Simulation summary

DFT (PBEsol) run on zinc-blende GaAs [F-43m], Se migration by the vacancy mechanism, path: the lowest for long-range travel, on As's site, paired with a vacancy of As, charge -2 (remark: a rival form or path lies close; the same calculation in r2SCAN missed its lab check) finished: migration volume (positive if pressure raises the barrier) = -9.7 Å^3, dE_m/dε for in-plane biaxial strain, (001) plane (ε > 0 in tension, min. over orientations) = -35 meV/%, dE_m/dε for in-plane biaxial strain, (001) plane (ε > 0 in tension, max. over orientations) = 120 meV/%, minimum strain derivative of the migration barrier over orientations, uniaxial stress along [110] (tensile strain positive) = -92 meV/%, upper limit over orientations of the slope of hopping barrier versus tensile strain, uniaxial loading along [110] = 142 meV/%